ZrTi2MoN2 (No. 10) | DFT-HSE06 | density of states within about 0.4 eV of the Fermi level 0.333 states/eV per atom
beta-NbPt3, Cd atom occupying a Nb lattice site (Cd_Nb) (site 2 of 2), site fraction 1/8 | r2SCAN+SOC | density of states within about 0.4 eV of the Fermi level 0.559 states/eV per atom
Sr2Rh3Sn (No. 166), Pb atom occupying a Sn lattice site (Pb_Sn), site fraction 1/4 | DFT-HSE06 | density of states within about 0.4 eV of the Fermi level 0.405 states/eV per atom
PuRu3C (No. 221), Hf atom occupying a Pu lattice site (Hf_Pu), 25% Hf doping | DFT-PBEsol (remark: doubtful) | density of states within about 0.4 eV of the Fermi level 1.383 states/eV per atom | net spin moment of the cell 11.71 μB | largest spin moment on one atom 4.240 μB
AlB2-type molybdenum diboride, Nb atom occupying a Mo lattice site (Nb_Mo), 25% Nb doping | DFT (LDA) | density of states within about 0.4 eV of the Fermi level 0.448 states/eV per atom
Ni5B3 (No. 69) | optB88-vdW | density of states within about 0.4 eV of the Fermi level 0.493 states/eV per atom
MgIrRhAl (No. 216), neutral Ir antisite on the Rh site (Ir_Rh), 32-atom host supercell | r2SCAN-L | density of states within about 0.4 eV of the Fermi level 0.305 states/eV per atom
LaYAl2 (Fm-3m), Pb substituting for Al, 1 in 16 | DFT (LDA) | density of states within about 0.4 eV of the Fermi level 0.497 states/eV per atom